{"compound": "K4Ge4As2SbP", "space_group": "Cm", "method": "r2SCAN", "avg. NN distance at the Ge site (3 neighbors) [Å]": 2.571}